Simulation summary

Task: estimate the r2SCAN+rVV10 result for the etch step (*O)3Si(NH2) + H2O(g) → (*O)2Si(NH2)(OH) + *OH (H2O breaking the Si-O back bond) on SiO<sub>2</sub>(101) surface in the α-cristobalite phase with a silanol number of 4.9 OH/nm² (single silanols) (cell area 1.63 nm²) (remark: so low a frequency is only rough).
Answer: TS imaginary frequency (lower bound) 59 cm⁻¹